First-principles data

Within r2SCAN meta-GGA, in-plane S diffusion along the coincidence interface between Ir(111) and Si-terminated 3C-SiC(111) (coincidence-site match of 4:3 surface cells, θ = 30°, SiC strain 1.9%, 1.9%) (remark: this method missed its lab check; an idealized interface) is found to have a S_Ir–V_Ir pair migration barrier along [-101] of 2.11 eV, a S_Ir–V_Ir pair migration barrier along [1-21] of 2.11 eV, a S interstitial/interstitialcy migration energy, [-101] direction of 1.53 eV and a S interstitial/interstitialcy migration energy, [1-21] direction of 1.53 eV.